L21 VCo2Si by r2SCAN → density of states within about 0.2 eV of the Fermi energy 0.636 states/eV per atom, average Fermi velocity 2.353 10⁵ m/s, spin polarization near the Fermi level 99.69 %, G_VRH 110.3 GPa, polycrystalline Young's modulus (Hill) 287.1 GPa, second-order elastic constant C11 327.8 GPa
Ta3TiCr2Pt2 [I4mm] by r2SCAN → density of states within about 0.2 eV of the Fermi energy 0.693 states/eV per atom
CrPtPd6 [P4/mmm] by optB86b-vdW → density of states within about 0.2 eV of the Fermi energy 1.458 states/eV per atom, spin polarization near the Fermi level 37.96 %, largest local magnetic moment (spin contribution) 2.744 μB
Tl4SSe [C2/m], -0.8% isotropic strain within the (010) plane by r2SCAN → density of states within about 0.2 eV of the Fermi energy 0.059 states/eV per atom